Formula	System	Method	Pore expansion (mean in-plane displacement of the nearest atoms away from the guest) [Å]	Maximum displacement d_max of any atom in the sheet [Å]	net spin moment [μB]
one H2O molecule on free-standing monolayer h-BN with a triangular 16-atom hole (ten B and six N) whose 12 rim atoms are replaced by O	the relaxed defect's two sides differ, and one is called the upper, in its well within the opening	r2SCAN+rVV10	0.00	0.07	0.00